First-principles data

a substitutional carbon defect (C_Si) near the SiO2-on-SiC interface (4H polytype, (11-20) plane) (site 0.9 Å into 4H-SiC from slab interface 1) was studied in r2SCAN meta-GGA (remark: one site in one model; one charge is only metastable; the same calculation in HSE06 missed its lab check), where its (+1/0) charge transition level above the VBM of 4H-SiC equals -0.50 eV and its (-1/-2) charge transition level above the VBM of 4H-SiC equals 3.04 eV.